the reaction iPr-dad* → CH3CH(CH3)NCHCH* + CH3CH(CH3)N* on Si-terminated NiSi2(111), iPr-dad: 1,4-diisopropyl-1,4-diazabutadiene / rev-vdW-DF2 / C-N distance in the transition state (breaking bond): 2.00 Å / magnitude of the transition state's imaginary frequency (rigid slab): 432 cm-1 / net Bader charge on the adsorbate in the transition state: -1.92 e / zero-point correction to the forward barrier: -0.08 eV
CH₂NH₂* fragmentation step giving CH₂* + NH₂* on an W(110) slab / rev-vdW-DF2 / C-N distance in the transition state (breaking bond): 2.08 Å / magnitude of the transition state's imaginary frequency (rigid slab): 424 cm-1 / net Bader charge on the adsorbate in the transition state: -0.77 e / zero-point correction to the forward barrier: -0.13 eV
CNC(CH₂)NC* fragmentation step giving CH₂CNC* + CN* on an Ni(111) slab / rev-vdW-DF2 / C-N distance in the transition state (breaking bond): 1.92 Å / magnitude of the transition state's imaginary frequency (rigid slab): 356 cm-1 / net Bader charge on the adsorbate in the transition state: -1.11 e / zero-point correction to the forward barrier: -0.12 eV
the reaction CH2NH2* → CH2* + NH2* on Al/Sc-terminated Al3Sc(111) / rev-vdW-DF2 / C-N distance in the transition state (breaking bond): 2.16 Å / magnitude of the transition state's imaginary frequency (rigid slab): 439 cm-1 / net Bader charge on the adsorbate in the transition state: -1.35 e / zero-point correction to the forward barrier: -0.14 eV
splitting of CH₃NH* into CH₃* + NH* on the mixed cobalt/silicon-terminated CoSi₂(110) surface / rev-vdW-DF2 / C-N distance in the transition state (breaking bond): 2.06 Å / magnitude of the transition state's imaginary frequency (rigid slab): 530 cm-1 / net Bader charge on the adsorbate in the transition state: -0.94 e / zero-point correction to the forward barrier: -0.14 eV
elementary step CNH* → NH* + C* on RhAl(110) with mixed Al/Rh termination / rev-vdW-DF2 / C-N distance in the transition state (breaking bond): 1.91 Å / magnitude of the transition state's imaginary frequency (rigid slab): 455 cm-1 / net Bader charge on the adsorbate in the transition state: -1.49 e / zero-point correction to the forward barrier: -0.02 eV
CH₂N(ads) → CH₂(ads) + N(ads) on HfSi(210) (Si termination, b < c < a setting) / rev-vdW-DF2 / C-N distance in the transition state (breaking bond): 2.02 Å / magnitude of the transition state's imaginary frequency (rigid slab): 560 cm-1 / net Bader charge on the adsorbate in the transition state: -2.10 e / zero-point correction to the forward barrier: -0.11 eV
splitting of CH₃N(C)CH₂C* into CH₃NC* + CH₂C* on the mixed aluminum/cobalt-terminated CoAl(110) surface / rev-vdW-DF2 / C-N distance in the transition state (breaking bond): 2.21 Å / magnitude of the transition state's imaginary frequency (rigid slab): 332 cm-1 / net Bader charge on the adsorbate in the transition state: -1.38 e / zero-point correction to the forward barrier: -0.14 eV
surface reaction CNH_ads → NH_ads + C_ads over Co(0001) / rev-vdW-DF2 / C-N distance in the transition state (breaking bond): 1.82 Å / magnitude of the transition state's imaginary frequency (rigid slab): 573 cm-1 / net Bader charge on the adsorbate in the transition state: -1.04 e / zero-point correction to the forward barrier: -0.01 eV
CHNH* fragmentation step giving CH* + NH* on an Mo(321) slab / rev-vdW-DF2 / C-N distance in the transition state (breaking bond): 1.85 Å / magnitude of the transition state's imaginary frequency (rigid slab): 439 cm-1 / net Bader charge on the adsorbate in the transition state: -1.43 e / zero-point correction to the forward barrier: -0.08 eV
elementary step CH₃NH₂* + * → CH₃* + NH₂* on Si-terminated TaSi₂(10-12) / rev-vdW-DF2 / C-N distance in the transition state (breaking bond): 2.32 Å / magnitude of the transition state's imaginary frequency (rigid slab): 518 cm-1 / net Bader charge on the adsorbate in the transition state: -0.53 e / zero-point correction to the forward barrier: -0.22 eV
CH₂NCH* → CH₂N* + CH* on Ru/Si-terminated RuSi(110) with the CsCl structure / rev-vdW-DF2 / C-N distance in the transition state (breaking bond): 1.88 Å / magnitude of the transition state's imaginary frequency (rigid slab): 581 cm-1 / net Bader charge on the adsorbate in the transition state: -1.78 e / zero-point correction to the forward barrier: -0.07 eV
the reaction HCN* → CH* + N* on Ru(0001) precovered with 9.8 CH per nm², 1.02 nm² cell / rev-vdW-DF2 / C-N distance in the transition state (breaking bond): 1.88 Å / magnitude of the transition state's imaginary frequency (rigid slab): 490 cm-1 / net Bader charge on the adsorbate in the transition state: -0.96 e / zero-point correction to the forward barrier: -0.05 eV
the reaction CN* → C* + N* on Si-terminated PtSi(011) (axes b < a < c) / rev-vdW-DF2 (remark: the surface itself rearranges; a much lower path may exist) / C-N distance in the transition state (breaking bond): 2.12 Å / magnitude of the transition state's imaginary frequency (rigid slab): 204 cm-1 / net Bader charge on the adsorbate in the transition state: -3.00 e / zero-point correction to the forward barrier: -0.05 eV
splitting of CH₂NH₂* into CH₂* + NH₂* on the mixed aluminum/nickel-terminated NiAl(110) surface / rev-vdW-DF2 / C-N distance in the transition state (breaking bond): 2.31 Å / magnitude of the transition state's imaginary frequency (rigid slab): 372 cm-1 / net Bader charge on the adsorbate in the transition state: -1.08 e / zero-point correction to the forward barrier: -0.16 eV
CH₂NCH* dissociation into CH₂N* and CH* on the Al-terminated θ-CuAl₂(001) surface / rev-vdW-DF2 / C-N distance in the transition state (breaking bond): 2.06 Å / magnitude of the transition state's imaginary frequency (rigid slab): 356 cm-1 / net Bader charge on the adsorbate in the transition state: -2.99 e / zero-point correction to the forward barrier: -0.11 eV